r2SCAN predicts that Pr2Ni2Cd (P4/mbm) has a mean Bader basin volume (Pr) of 21.5 Å³, a mean Bader basin volume (Ni) of 19.8 Å³ and a mean Bader basin volume (Cd) of 26.6 Å³. r²SCAN+rVV10 gives SnSbSe (R-3m, no. 166) a mean Bader charge (Sn) of 0.78 e, a mean Bader charge (Sb) of -0.05 e and a mean Bader charge (Se) of -0.73 e. r²SCAN+rVV10 predicts that LiClF (P-1) has an electron mass within layers of 14 m_e, an electron density of states mass of 10 m_e, an effective density of conduction states at 300 K of 8.2e+20 per cm³, a distance to the next conduction band of 3.50 eV, a hole mass of 11 m_e and a hole mass within layers of 7.9 m_e. r2SCAN gives Mg5Zn2 (C2/c, no. 15) an interband ε2 (3 eV) of 5.3 and an interband ε2 (5 eV) of 1.0.